Simulation summary

With DFT-LDA, we obtain for an Al atom occupying a B lattice site in GaBNP in Pmc21, #26 (1 out of 8) (remark: doubtful: it includes the strain energy of another functional's geometry) a substitution energy of -0.72 eV.
Calculations on a Cd atom occupying an Al lattice site in Ga4AlAsSb4 in R3m, #160 (1 out of 4) with DFT (PBEsol) yield a substitution energy of 0.70 eV.
Calculations on a Mg atom occupying an Au lattice site in purple plague (AuAl2) in Fm-3m, #225 (1 out of 8) with MACE-MPA-0 (machine-learned potential) yield a substitution energy of 2.76 eV.
Calculations on a F atom occupying an O lattice site (4-fold site) in Ba2Sc2O5 in Cm, #8 (1 out of 20) with SevenNet-0 (machine-learned potential) (remark: doubtful: the cell, or its vacuum, may be too small for this result) yield a substitution energy of -0.22 eV.